At the MACE-MPA-0 (machine-learned potential) level, Sr2PdAg (Fm-3m) shows a bulk modulus of 30 GPa.

According to hybrid DFT (HSE06), tetragonal Cd2Be3S5 (No. 119) has a volume of 18.2 A^3/atom.